Computed values

- GeHf3O8 [C2, monoclinic], +1.12% shear strain between [001] and [010]: PBEsol energy relative to the unstrained cell 0.188 meV/atom, shear stress 0.221 GPa